DFT results

Bi6US12 [R-3]
functional: r2SCAN+rVV10
avg. Bader vol. (Bi): 22.1 Å^3
avg. Bader vol. (U): 17.6 Å^3
avg. Bader vol. (S): 28.3 Å^3

Co$_2$Hf$_3$Si$_3$ [Cmcm]
functional: DFT (r2SCAN)
avg. Bader vol. (Hf): 14.1 Å^3
avg. Bader vol. (Co): 13.7 Å^3
avg. Bader vol. (Si): 16.7 Å^3